Q: What does LDA give for Hg$_{2}$BiBr in R3m?
A: The volume is 35.2 Å³ per atom.